Within DFT-r2SCAN, BaMgZnS3 (space group Cmcm) is found to have an electron effective mass of 0.48 m_e.